DFT results

## NiAgAl3 in Cm, monoclinic
PET-OMat-S (machine-learned potential) results
remark: without LO-TO splitting
top zone-centre optical mode: 352 cm^-1

## C42H24N16Te2 in P-1, triclinic
r2SCAN+D3(BJ) results
density ρ: 1.672 g cm⁻³
mean nearest-neighbour distance: 1.194 Å
lattice parameter a: 6.890 Å
average distance from the Te site to its 2 nearest neighbors: 1.657 Å